{"formula": "half-Heusler YPdSb", "sg": "F-43m", "xc": "r²SCAN", "modulus of rigidity (G) [GPa]": 48, "Young's modulus [GPa]": 123}
{"formula": "Ca3Ga2P4", "sg": "C2/c", "xc": "r²SCAN", "atomic volume [Å3/atom]": 22}
{"formula": "MgCd2Se2S", "sg": "Cmc21", "xc": "HSEsol", "enthalpy of formation [eV atom⁻¹]": -1.0}
{"formula": "Ca16MnSi7O32", "sg": "P1", "xc": "r²SCAN", "remark": "the magnetic order is undecided", "maximum local magnetic moment [μB]": 2.17, "magnetic polarization J [T]": 0.05, "ferromagnetic stabilization energy relative to the lowest competing magnetic order [meV per magnetic atom]": 0.0}
{"formula": "DyRhO3", "sg": "Pnma", "xc": "r²SCAN", "enthalpy of formation [eV atom⁻¹]": -2.5}
{"formula": "MgFe2O(PO4)2", "sg": "Pnma", "case": "neutral oxygen vacancy", "xc": "r2SCAN+U", "total magnetic moment difference (cell with one vacancy minus perfect cell) [μB]": 2}
{"formula": "L21 Ni2TaGa", "xc": "r²SCAN", "modulus of rigidity (G) [GPa]": 52, "Young's modulus [GPa]": 144}
{"formula": "RuB26N27", "sg": "Cm", "xc": "r2SCAN+rVV10", "bulk modulus B [GPa]": 141}